First-principles data

[DFT-r2SCAN] Mg2Ir4In2B (I4/mmm), 193Ir Mössbauer spectrum: nuclear quadrupole splitting of Ir = 3.98 mm/s, zz component of the Ir electric-field-gradient tensor in its principal axis system = 24.3 ×10²¹ V/m², quadrupole asymmetry parameter for iridium = 0.62
[DFT-r2SCAN] Ni-Rh-Ir-Pt compound NiRhIrPt (#99), 193Ir Mössbauer parameters: nuclear quadrupole splitting of Ir = 0.45 mm/s, zz component of the Ir electric-field-gradient tensor in its principal axis system = 2.93 ×10²¹ V/m², quadrupole asymmetry parameter for iridium = 0.00
[DFT-r2SCAN] LaIrGeSi (#63), 193Ir Mössbauer parameters: nuclear quadrupole splitting of Ir = -0.25 mm/s, zz component of the Ir electric-field-gradient tensor in its principal axis system = -1.58 ×10²¹ V/m², quadrupole asymmetry parameter for iridium = 0.40
[r2SCAN+rVV10] cesium calcium iridium chloride CsCaIrCl6 (#149), 193Ir Mössbauer parameters: nuclear quadrupole splitting of Ir = 0.06 mm/s, zz component of the Ir electric-field-gradient tensor in its principal axis system = 0.40 ×10²¹ V/m², quadrupole asymmetry parameter for iridium = 0.00
[DFT-r2SCAN] Hf-Ru-Au compound Hf2RuAu (#123), 197Au Mössbauer parameters: nuclear quadrupole splitting of Au = 0.03 mm/s, zz component of the Au electric-field-gradient tensor in its principal axis system = 0.26 ×10²¹ V/m², quadrupole asymmetry parameter for gold = 0.00
[DFT-r2SCAN] CoRhIr2 (I4/mmm), 193Ir Mössbauer spectrum: nuclear quadrupole splitting of Ir = 0.68 mm/s, zz component of the Ir electric-field-gradient tensor in its principal axis system = 4.41 ×10²¹ V/m², quadrupole asymmetry parameter for iridium = 0.00
[DFT-r2SCAN] Mg-Pd-Au compound MgPd3Au3 (#176), 197Au Mössbauer parameters: nuclear quadrupole splitting of Au = 0.77 mm/s, zz component of the Au electric-field-gradient tensor in its principal axis system = 7.23 ×10²¹ V/m², quadrupole asymmetry parameter for gold = 0.01
[DFT-r2SCAN] Y-Mg-Rh-Ir compound Y3Mg3Rh2Ir (#189), 193Ir Mössbauer parameters: nuclear quadrupole splitting of Ir = 0.58 mm/s, zz component of the Ir electric-field-gradient tensor in its principal axis system = 3.74 ×10²¹ V/m², quadrupole asymmetry parameter for iridium = 0.00
[DFT-r2SCAN] CuZnIrO4 (Imma), 193Ir Mössbauer spectrum: nuclear quadrupole splitting of Ir = -2.95 mm/s, zz component of the Ir electric-field-gradient tensor in its principal axis system = -17.7 ×10²¹ V/m², quadrupole asymmetry parameter for iridium = 0.69
[DFT-r2SCAN] CmIr2 (#227), 193Ir Mössbauer parameters: nuclear quadrupole splitting of Ir = -3.56 mm/s, zz component of the Ir electric-field-gradient tensor in its principal axis system = -23.1 ×10²¹ V/m², quadrupole asymmetry parameter for iridium = 0.00
[DFT-r2SCAN] Hf2ZrIrCu2Al3 (#38), 193Ir Mössbauer parameters: nuclear quadrupole splitting of Ir = -2.15 mm/s, zz component of the Ir electric-field-gradient tensor in its principal axis system = -13.9 ×10²¹ V/m², quadrupole asymmetry parameter for iridium = 0.06
[DFT-r2SCAN] Tm-Au compound Tm2Au (#62), 197Au Mössbauer parameters: nuclear quadrupole splitting of Au = 2.30 mm/s, zz component of the Au electric-field-gradient tensor in its principal axis system = 18.8 ×10²¹ V/m², quadrupole asymmetry parameter for gold = 0.99
[DFT-r2SCAN] barium magnesium iridium oxide Ba3MgIr2O9 (#164), 193Ir Mössbauer parameters: nuclear quadrupole splitting of Ir = -0.36 mm/s, zz component of the Ir electric-field-gradient tensor in its principal axis system = -2.34 ×10²¹ V/m², quadrupole asymmetry parameter for iridium = 0.00
[DFT-r2SCAN] LaIrSiH (#129), 193Ir Mössbauer parameters: nuclear quadrupole splitting of Ir = 0.35 mm/s, zz component of the Ir electric-field-gradient tensor in its principal axis system = 2.24 ×10²¹ V/m², quadrupole asymmetry parameter for iridium = 0.00
[r2SCAN+rVV10] Au2GeS3 (#36), 197Au Mössbauer parameters: nuclear quadrupole splitting of Au = -4.70 mm/s, zz component of the Au electric-field-gradient tensor in its principal axis system = -43.4 ×10²¹ V/m², quadrupole asymmetry parameter for gold = 0.36
[DFT-r2SCAN] CaAu2Ga (R-3m), 197Au Mössbauer spectrum: nuclear quadrupole splitting of Au = 2.20 mm/s, zz component of the Au electric-field-gradient tensor in its principal axis system = 20.7 ×10²¹ V/m², quadrupole asymmetry parameter for gold = 0.00
[DFT-r2SCAN] cesium rubidium gold oxide Cs2Rb4Au2O (#139), 197Au Mössbauer parameters: nuclear quadrupole splitting of Au = -0.69 mm/s, zz component of the Au electric-field-gradient tensor in its principal axis system = -6.47 ×10²¹ V/m², quadrupole asymmetry parameter for gold = 0.00
[r2SCAN+rVV10] Ca-Au-Bi compound CaAuBi (#186), 197Au Mössbauer parameters: nuclear quadrupole splitting of Au = 0.57 mm/s, zz component of the Au electric-field-gradient tensor in its principal axis system = 5.41 ×10²¹ V/m², quadrupole asymmetry parameter for gold = 0.00
[DFT-r2SCAN] Zr-Ni-Rh-Au compound ZrNiRhAu (#47), 197Au Mössbauer parameters: nuclear quadrupole splitting of Au = 1.07 mm/s, zz component of the Au electric-field-gradient tensor in its principal axis system = 9.93 ×10²¹ V/m², quadrupole asymmetry parameter for gold = 0.30
[DFT-r2SCAN] Sc-Ir-Pt compound Sc3Ir2Pt (#123), 193Ir Mössbauer parameters: nuclear quadrupole splitting of Ir = 1.40 mm/s, zz component of the Ir electric-field-gradient tensor in its principal axis system = 9.09 ×10²¹ V/m², quadrupole asymmetry parameter for iridium = 0.00
[DFT-r2SCAN] rhodium iridium selenide Rh2IrSe6 (#12), 193Ir Mössbauer parameters: nuclear quadrupole splitting of Ir = 1.59 mm/s, zz component of the Ir electric-field-gradient tensor in its principal axis system = 9.91 ×10²¹ V/m², quadrupole asymmetry parameter for iridium = 0.50
[DFT-r2SCAN] Lu-Ir-Hg compound Lu3Ir2Hg (#123), 193Ir Mössbauer parameters: nuclear quadrupole splitting of Ir = -0.32 mm/s, zz component of the Ir electric-field-gradient tensor in its principal axis system = -2.10 ×10²¹ V/m², quadrupole asymmetry parameter for iridium = 0.00
[r2SCAN+rVV10] barium gold tin telluride BaAuSnTe3 (#11), 197Au Mössbauer parameters: nuclear quadrupole splitting of Au = -2.47 mm/s, zz component of the Au electric-field-gradient tensor in its principal axis system = -20.8 ×10²¹ V/m², quadrupole asymmetry parameter for gold = 0.88
[DFT-r2SCAN] Ag-Au compound Ag5Au2 (#15), 197Au Mössbauer parameters: nuclear quadrupole splitting of Au = 0.25 mm/s, zz component of the Au electric-field-gradient tensor in its principal axis system = 2.22 ×10²¹ V/m², quadrupole asymmetry parameter for gold = 0.53
[r2SCAN+rVV10] cesium iridium chloride Cs2IrCl6 (#225), 193Ir Mössbauer parameters: nuclear quadrupole splitting of Ir = 5.51 mm/s, zz component of the Ir electric-field-gradient tensor in its principal axis system = 35.7 ×10²¹ V/m², quadrupole asymmetry parameter for iridium = 0.00
[DFT-r2SCAN] Rh-Ir-Pt compound Rh4IrPt7 (#164), 193Ir Mössbauer parameters: nuclear quadrupole splitting of Ir = 0.20 mm/s
[DFT-r2SCAN] Ta-Fe-Ru-Ir compound TaFeRuIr (#47), 193Ir Mössbauer parameters: nuclear quadrupole splitting of Ir = 2.71 mm/s, zz component of the Ir electric-field-gradient tensor in its principal axis system = 17.5 ×10²¹ V/m², quadrupole asymmetry parameter for iridium = 0.19
[DFT-r2SCAN] lanthanum iridium tin germanide La4Ir2Sn3Ge2 (#12), 193Ir Mössbauer parameters: nuclear quadrupole splitting of Ir = 2.67 mm/s, zz component of the Ir electric-field-gradient tensor in its principal axis system = 17.0 ×10²¹ V/m², quadrupole asymmetry parameter for iridium = 0.37
[DFT-r2SCAN] yttrium nickel iridium silicide Y2Ni3IrSi4 (#115), 193Ir Mössbauer parameters: nuclear quadrupole splitting of Ir = -1.75 mm/s, zz component of the Ir electric-field-gradient tensor in its principal axis system = -11.3 ×10²¹ V/m², quadrupole asymmetry parameter for iridium = 0.00
[r2SCAN+rVV10] BaGdAuTe3 (Cmcm), 197Au Mössbauer spectrum: nuclear quadrupole splitting of Au = -0.59 mm/s, zz component of the Au electric-field-gradient tensor in its principal axis system = -4.84 ×10²¹ V/m², quadrupole asymmetry parameter for gold = 0.95
[DFT-r2SCAN] strontium gold aluminum germanide Sr3AuAl3Ge2 (#189), 197Au Mössbauer parameters: nuclear quadrupole splitting of Au = -0.07 mm/s, zz component of the Au electric-field-gradient tensor in its principal axis system = -0.70 ×10²¹ V/m², quadrupole asymmetry parameter for gold = 0.00
[DFT-r2SCAN] Rh-Ir compound RhIr2 (#71), 193Ir Mössbauer parameters: nuclear quadrupole splitting of Ir = -0.33 mm/s, zz component of the Ir electric-field-gradient tensor in its principal axis system = -2.16 ×10²¹ V/m², quadrupole asymmetry parameter for iridium = 0.13